| compound | space group | method | width of the Fermi-level window between the doping limits [eV] |
|---|---|---|---|
| tetragonal La$_{15}$AgO$_{24}$ | I4/m | derived from HSE06, and from the study of doping limits (r²SCAN, against HSE06's band edges) | 1.47 |